First-principles data

* BeF₄Li₂ (space group Pnma, #62): r2SCAN+rVV10 density 2.64 g/cm³, E_hull (compound itself excluded from the hull) -4 meV per atom, cohesive energy E_c 4.88 eV atom⁻¹
* Co₃Si (space group Cmcm, #63): DFT (PBEsol) net magnetic moment μ 0.71 μB/atom
* TlAgZn2O4 (space group R-3m): DFT (r2SCAN) cell volume per atom 13.8 Å^3/atom
* Cu2ZnGe2 (space group P63/mmc): DFT (r2SCAN) net magnetic moment μ 0.00 μB/atom